Computed values

Compound & Symmetry & Functional & Total magnetic moment per atom [Bohr magnetons per atom] \\
\hline
YSe & #194 & r²SCAN & 0.00 \\
PbPdK & #129 & r²SCAN & 0.00 \\
ReAuO$_4$ & #63 & r²SCAN & 0.00 \\
CdK$_2$F$_4$ & #139 & r²SCAN & 0.00 \\